* GaN, As–Cd complex (As_N–Cd_Ga), in its lowest form at each charge: DFT-r2SCAN (remark: not checked against measurements) relaxation volume of the defect with charge +1, electron chemical potential at the VBM 23.9 Å³, relaxation volume in charge state +1 with the Fermi level at the conduction band minimum 29.6 Å³, strain derivative of the defect formation energy, dE_f/dε, for biaxial tension in the (001) plane, q = +1, EF at the VBM -643 meV/%, slope of defect formation energy vs. tensile strain, uniaxial stress along [100], charge +1, Fermi level at the valence band edge -217 meV/%
* TiAlN2 (I41/amd), He trapped at a vacancy of N, He next to 2 Ti and 1 Al and 3 N: DFT-r2SCAN (remark: rough, from a coarse k-mesh) trace of the relaxation volume tensor 4.2 Å³
* alpha-quartz SiO2 (P3221), F–Ge complex (F_O–Ge_Si), in its lowest form at each charge: DFT-r2SCAN (remark: not checked against measurements) relaxation volume of the defect with charge +1, electron chemical potential at the VBM -1.0 Å³, relaxation volume in charge state +1 with the Fermi level at the conduction band minimum 13.9 Å³, strain derivative of the defect formation energy, dE_f/dε, for biaxial tension in the (001) plane, q = +1, EF at the VBM 12 meV/%, rate of change of the formation energy with uniaxial-stress tensile strain along [100], q = +1, Fermi energy at the valence band edge, lowest value over orientations -7 meV/%, max. dE_f/dε over orientations (uniaxial stress ∥ [100], tensile ε > 0, q = +1, EF = E_VBM) 15 meV/%
* zinc-blende ZnS (F-43m), Na–vacancy complex (Na_Zn–v_Zn), in its lowest form at each charge: DFT-HSE06 (remark: not checked against measurements) relaxation volume of the defect with charge -1, electron chemical potential at the VBM 4.8 Å³, relaxation volume in charge state -1 with the Fermi level at the conduction band minimum -5.3 Å³, minimum dE_f/dε over defect orientations for biaxial tensile strain in the (001) plane, q = -1, EF at the VBM -67 meV/%, upper bound over defect orientations of the formation energy change per unit tensile biaxial strain in the (001) plane, charge -1, Fermi level at VBM 79 meV/%, rate of change of the formation energy with uniaxial-stress tensile strain along [110], q = -1, Fermi energy at the valence band edge, lowest value over orientations -40 meV/%, max. dE_f/dε over orientations (uniaxial stress ∥ [110], tensile ε > 0, q = -1, EF = E_VBM) 87 meV/%
* GaSb, Be at the Ga position, in its lowest form at each charge: DFT-r2SCAN (remark: not checked against measurements) relaxation volume of the defect with charge -1, electron chemical potential at the VBM -16.1 Å³, relaxation volume in charge state -1 with the Fermi level at the conduction band minimum -38.7 Å³, strain derivative of the defect formation energy, dE_f/dε, for biaxial tension in the (001) plane, q = -1, EF at the VBM 62 meV/%, slope of defect formation energy vs. tensile strain, uniaxial stress along [110], charge -1, Fermi level at the valence band edge 30 meV/%
* 3C-SiC (F-43m), Al on Si's site next to a vacancy of C, in its lowest form at each charge: DFT-HSE06 (remark: not checked against measurements) relaxation volume of the defect with charge +1, electron chemical potential at the VBM 1.5 Å³, relaxation volume in charge state +1 with the Fermi level at the conduction band minimum 1.1 Å³, strain derivative of the defect formation energy, dE_f/dε, for biaxial tension in the (001) plane, q = +1, EF at the VBM -29 meV/%, rate of change of the formation energy with uniaxial-stress tensile strain along [110], q = +1, Fermi energy at the valence band edge, lowest value over orientations -23 meV/%, max. dE_f/dε over orientations (uniaxial stress ∥ [110], tensile ε > 0, q = +1, EF = E_VBM) -7 meV/%
* CuAl2 (I4/mcm), interstitial O next to a vacancy of Al: DFT-r2SCAN point-defect relaxation volume from a 192-site supercell calculation 1.8 Å³, nearest defect atom–Al distance 1.81 Å, separation between the O defect and the vacancy center 1.94 Å
* Ge, Pt substitutional, in its lowest form at each charge: DFT-r2SCAN (remark: the spin is unsure) relaxation volume of the defect with charge -1, electron chemical potential at the VBM 0.2 Å³, relaxation volume in charge state -1 with the Fermi level at the conduction band minimum -7.3 Å³, minimum dE_f/dε over defect orientations for biaxial tensile strain in the (001) plane, q = -1, EF at the VBM -102 meV/%, upper bound over defect orientations of the formation energy change per unit tensile biaxial strain in the (001) plane, charge -1, Fermi level at VBM 50 meV/%, rate of change of the formation energy with uniaxial-stress tensile strain along [110], q = -1, Fermi energy at the valence band edge, lowest value over orientations -92 meV/%, max. dE_f/dε over orientations (uniaxial stress ∥ [110], tensile ε > 0, q = -1, EF = E_VBM) 24 meV/%
* rhombohedral LaAlO3 (R-3c), F–vacancy complex (F_O–v_O), in the lowest form on its migration path: DFT-r2SCAN (remark: rough, as the host's stress is far from linear; the pair may not be bound; a rival form or path lies close; not checked against measurements) relaxation volume of the defect with charge +3, electron chemical potential at the VBM 1.7 Å³, relaxation volume in charge state +3 with the Fermi level at the conduction band minimum -1.2 Å³
* monoclinic Ga2O3, S–vacancy complex (S_O–v_O), in its lowest form at each charge: DD-r2SCAN (remark: not checked against measurements) relaxation volume of the defect with charge +2, electron chemical potential at the VBM 15.3 Å³, relaxation volume in charge state +2 with the Fermi level at the conduction band minimum 29.7 Å³, strain derivative of the defect formation energy, dE_f/dε, for biaxial tension in the (001) plane, q = +2, EF at the VBM -153 meV/%, slope of defect formation energy vs. tensile strain, uniaxial stress along [100], charge +2, Fermi level at the valence band edge 15 meV/%
* TaN (P-62m), interstitial Br, most stable site, Br takes a site of N and pushes that atom out, Br next to 5 Ta and 4 N, host N displaced off the lattice sites: DFT-r2SCAN (remark: rough, from a coarse k-mesh) trace of the relaxation volume tensor 21.5 Å³
* GaAs, Ir at the Ga position, in its lowest form at each charge: DD-r2SCAN relaxation volume of the defect with charge +1, electron chemical potential at the VBM -1.4 Å³, relaxation volume in charge state +1 with the Fermi level at the conduction band minimum 16.7 Å³, minimum dE_f/dε over defect orientations for biaxial tensile strain in the (001) plane, q = +1, EF at the VBM -27 meV/%, upper bound over defect orientations of the formation energy change per unit tensile biaxial strain in the (001) plane, charge +1, Fermi level at VBM 25 meV/%, rate of change of the formation energy with uniaxial-stress tensile strain along [110], q = +1, Fermi energy at the valence band edge, lowest value over orientations -46 meV/%, max. dE_f/dε over orientations (uniaxial stress ∥ [110], tensile ε > 0, q = +1, EF = E_VBM) 19 meV/%